Calculated properties

- TiN(111) capped by 1 ML O in the next-layer N positions, with one in three O bearing H, reaction OH* + AcOH → OAc* + H2O (AcOH = acetic acid), 0.93 nm² cell: r²SCAN+rVV10 (remark: the saddle may be that of another motion) zero-point correction to the transition-state energy (relative to the separated reactants) 0.02 eV
- Si3H8 adsorbed on the ScSi (010) face terminated by scandium and silicon (c axis shortest, b axis longest): detailed balance with unit sticking on RPBE//rev-vdW-DF2 (remark: the same calculation in rev-vdW-DF2 missed its lab check on binding energies; some starts fell apart, so it may be short-lived) log10 of the desorption rate constant in s⁻¹ (200 °C) 9.2, log10 of the desorption rate constant in s⁻¹ (300 °C) 11.1, log10 of the desorption rate constant in s⁻¹ (400 °C) 12.4
- reaction 5 Rh(acac)3(g) + 3 SiHCl3(g) + 21/2 H2(g) → Rh5Si3(s) + 15 CH3CCH(g) + 15 CH2CO(g) + 9 HCl(g) + 15 H2O(g), acac: acetylacetonate: RPBE//rev-vdW-DF2 (remark: this method missed its lab check, putting depositions too far uphill) electronic reaction energy 36.06 eV, reaction free energy with each gas at 1 bar (200 °C) 3.51 eV, reaction free energy with each gas at 1 bar (300 °C) -2.77 eV, reaction free energy with each gas at 1 bar (400 °C) -8.97 eV
- amorphous SiO2 of ordinary density, built by bond switching, one triplet O2 molecule, at one cell's bottleneck, in a ring of 7 Si and 7 O atoms, centred 2.44 Å from the nearest atom of the undisturbed glass, closest contact O to O 2.51 Å: PBE0-D3(BJ) on r²SCAN+rVV10 geometries (remark: the same calculation in r2SCAN+rVV10 missed its lab check on average over such films; the glass is a bond-switching model; the search can miss sites where the gas takes an electron or reacts) barrier to permeation (highest point of the easiest path through the glass, relative to the free gas) 0.42 eV, barrier to diffusion (highest point of the easiest path through the glass, relative to the lowest site) 0.62 eV
- H/NiAl(110) with 4.3 H atoms nm⁻² adsorbed on the originally clean surface, 0.92 nm² cell: r²SCAN+rVV10 mean Bader charge before the modification (surface Ni bonded to 1 H of the added atoms) -1.81 e, mean Bader charge after the modification (surface Ni bonded to 1 H of the added atoms) -1.57 e, mean length of the intact back bonds to Al before the modification (surface Ni bonded to 1 H of the added atoms) 2.448 Å, mean length of the intact back bonds to Al after the modification (surface Ni bonded to 1 H of the added atoms) 2.462 Å
- imidazole adsorbed on amorphous Si3N4 with 4.3 NH2 and 4.3 NH per nm², coverage 0.86 per nm², intact: r²SCAN+rVV10 (remark: one small patch, and a learned potential made the glass; the surface is metastable, as it has a lower form) net Bader charge on the adsorbate -0.02 e, vacuum level shift on adsorption 0.49 eV
- In-P bond breaking by H2O, with assistance from NH3, in the water-solvated In(OH)2(H2O)-PH2 cluster model of InP, 3 further explicit waters, etchant at 1 mol/L, hydrolysis: ωB97M-V/SMD//B3LYP-D4 (remark: this method missed its lab check; includes the metal's uptake of water; the metal may hold too few waters) electronic energy of the reactant complex relative to the separated reactants -88.0 kJ/mol, electronic energy of the first transition state relative to the separated reactants (H transfer) 23.2 kJ/mol, electronic energy of the intermediate relative to the separated reactants (with the bond whole and no new group other than water on the metal) -35.2 kJ/mol, electronic energy of the second transition state relative to the separated reactants (In-P breaks) -38.6 kJ/mol, electronic energy of the product complex relative to the separated reactants -37.8 kJ/mol
- Al-doped polar orthorhombic ZrO2 (Pca2₁) with Al on 6.25% of cation sites and charge-compensating vacancies on 1.56% of O sites, (001) film at +1% biaxial strain, one quasi-random Zr30Al2O63 cell, uniform polarization reversal with the polar and spacer layers swapping roles: r²SCAN+rVV10 volume per cation site (at the transition state) 34.20 Å³, computed band gap (at the transition state) 4.00 eV
- wurtzite GaN with 25% Er on the cation sublattice, stress-free, one quasi-random Ga36Er12N48 cell, single domain: r²SCAN (remark: the same calculation in r2SCAN+rVV10 missed its lab check) piezoelectric constant d33 9.8 pm/V, piezoelectric constant d31 -4.3 pm/V, piezoelectric constant d15 -4.1 pm/V, piezoelectric constant d33,f of a clamped film (along c) 5.93 pm/V
- oxygen vacancy (V_O) close to the interface between amorphous ZrO2 and amorphous Al2O3, 5.2 Å into the amorphous Al2O3 from interface 2, at a site bonded to 3 Al: HSE (remark: one site in one model; a lower structure may be missing; this method missed its lab check) transition level above valence band of amorphous ZrO2 (+2/0) 3.80 eV, transition level below conduction band of amorphous ZrO2 (+2/0) 1.27 eV, transition level above valence band of amorphous Al2O3 (+2/0) 3.58 eV, transition level below conduction band of amorphous Al2O3 (+2/0) 1.86 eV
- one Cr atom on free-standing pristine monolayer InSe, where it lands: r²SCAN+rVV10 Bader charge of Cr 0.81 e, Hirshfeld moment of Cr 3.92 μB, net spin moment 4 μB, shortest Cr-Se distance 2.44 Å, shortest Cr-In distance 2.61 Å
- a-InGaZnO4 (cooling rate 270 K/ps), O atom (neighbours Zn at 1.96 Å (which has 4 O), Zn at 1.99 Å (5 O), In at 2.08 Å (4 O), Zn at 2.16 Å (4 O); 3.14 Å from the defect) at an O vacancy holding one H (charge +1; as H on metal; the missing O was bonded to 2 In and 1 Ga; nearest metals Ga at 1.5 Å, In at 2.2 Å, In at 2.7 Å, Ga at 3.5 Å and Ga at 3.6 Å): r²SCAN ΔSCF (remark: not checked against measurements; a learned potential made the glass; without the cell's charged background, about 0.2 eV higher per unit of positive charge) core-level O 1s binding-energy shift (relative to its element's mean in the defect-free film) -0.23 eV
- hydrogen interstitial defect in amorphous In-Ga-Zn oxide of metal composition In:Ga:Zn = 4:2:3, 168-atom sample no. 4: r²SCAN (remark: a learned potential made the glass; not checked against measurements) mean energy over all O sites, relative to the most stable form found (charge +1) 1.15 eV, standard deviation of the energy over all O sites (charge +1) 0.39 eV
- gas-phase dissociative ionization e⁻ + NC4H8 → C4H7N⁺ (SMILES C1=NCCC1) + H + 2 e⁻, parent molecule: the neutral radical of the pyrrolidino ligand: PBE0-D3(BJ)//ωB97X-D3(BJ) (remark: not checked against measurements) thermochemical threshold energy at 0 K 10.36 eV
- clean molybdenum (110) surface, reaction MoO2Cl2 → MoO2Cl* + Cl* at a full inhibitor layer of ethanethiol (bound by EtSH → C2H5S* + ½ H2; 5.9 per nm²), less one molecule per cell,, 1.54 nm² cell, gas at 10 Pa: transition-state theory on r²SCAN+rVV10 (remark: not checked against measurements; from a constrained structure, not a true saddle; the adsorbed precursor is ionized, so this holds only at about one per cell; the rate leaves out the wait in a deeper state, so may be far too fast; the top may be a constrained point on the way into the layer; with estimated vibrations) Arrhenius activation energy of the reaction from the adsorbed state (400 °C) 0.07 eV, log10 of the prefactor of the reaction from the adsorbed state in s⁻¹ (400 °C) 12.2, log10 of the rate constant of the reaction from the adsorbed state in s⁻¹ (400 °C) 11.6
- diamond cubic silicon, interstitial Cl adjacent to a substitutional S impurity (Cl(i)–S(Si)), charge +1, atom: S with 6 Si at 2.30 to 2.96 Å and 1 Cl at 2.63 Å, part of the defect: r²SCAN ΔSCF (remark: such values missed their lab check, which had only other elements; one k-point can split like atoms by about 0.3 eV) initial-state part of the S 2p shift (relative to S on Si's site at charge 0) -0.15 eV
- amorphous AlN, reaction Al-N + H2O → Al-OH + H-N of one molecule with one Al-N bond, at one 1.83 Å bond picked as typical, with the attacked Al bonded to 4 N, and the leaving N to 4 Al at angles of 104°, 108° and 114° to the bond, in the product: r²SCAN+rVV10 (remark: a learned potential made the glass; other bonds change too; the molecule falls apart with no barrier; the attacked bond doesn't fully break) Bader charge of the attacked Al 2.44 e, Bader charge of the leaving N -2.00 e, Bader charge of the molecule's O -1.59 e, Bader charge of the transferred H 0.34 e
- the reaction CH2* → CH* + H* on Al-terminated Al3Ti(110): r²SCAN+rVV10//rev-vdW-DF2 (remark: not checked against measurements) reaction energy (each species adsorbed separately) 0.24 eV
- isolated neutral Sb–Ir atom pair, lowest electronic state found, spin-unrestricted: scalar-relativistic r²SCAN expectation value of S² (0.4 Å apart) 0.00, expectation value of S² (0.45 Å apart) 0.00, expectation value of S² (0.5 Å apart) 2.01, expectation value of S² (0.6 Å apart) 1.00, expectation value of S² (0.7 Å apart) 2.01, expectation value of S² (0.8 Å apart) 2.01
- Ru(CO)5 adsorbed on Ru/Si-terminated CsCl-type RuSi(110): optB88-vdW//rev-vdW-DF2 (remark: the same calculation in rev-vdW-DF2 missed its lab check on binding energies) harmonic free energy of adsorption at 10 Pa (200 °C) -0.60 eV, harmonic free energy of adsorption at 10 Pa (300 °C) -0.31 eV, harmonic free energy of adsorption at 10 Pa (400 °C) -0.03 eV
- oxygen vacancy (V_O) close to the interface between amorphous Al2O3 and amorphous InGaZnO4, 0.6 Å into the amorphous Al2O3 from interface 1, total charge +1, reaction: H in the O vacancy → the vacancy + H on a nearby anion: HSE (remark: one path at one site in one model; may include a change elsewhere in the stack; not checked against measurements) forward barrier 1.56 eV
- aqueous conversion of [Al(C2H5O7P2)(H2O)4] (octahedral, singlet, ligand bound by 2 phosphoryl O, protonated at alcohol O and phosphoryl O) to [Al(C2H6O7P2)(OH)(H2O)3] (octahedral, singlet, ligand bound by 2 phosphoryl O, protonated at alcohol O and phosphoryl O ×2), balanced by liquid water; ligand, in any protonation state: 1-hydroxyethane-1,1-diphosphonate: LC-ωPBE-D3(BJ)/SMD//B3LYP-D4 with no outer waters (remark: not checked against measurements) standard Gibbs energy change at 25 °C 5.9 kJ/mol
- initially clean monoclinic ZrO2(-111) with 6.8 O per nm² each replaced by 2 Cl, removal of one surface atom as ZrCl4(g), 1.33 nm² cell: RPBE//r²SCAN+rVV10 (remark: not checked against measurements; a rebuilt layer, which a real surface needn't reach; an upper bound) removal energy (at the easiest site found, with any ligands taken from the surface) -0.34 eV
- gas-phase dissociation GeCl2(NMe2)⁺ → GeCl(NMe2) + Cl⁺: ωB97M-V//ωB97X-D3(BJ) (remark: not checked against measurements) dissociation energy at 0 K 7.56 eV